- In3NPAs (space group P3m1): r2SCAN calculated electronic band gap 0.0 eV
- MoSe2, freestanding sheet, bilayer, 180° twist, Se above a hollow site: LDA CBM depth below vacuum 4.2 eV
- GdC (space group Fm-3m): HSE06 magnetic moment 3.5 μB per atom
- HfZrTi2O8 (space group C222): PBEsol heat of formation -3.3 eV per atom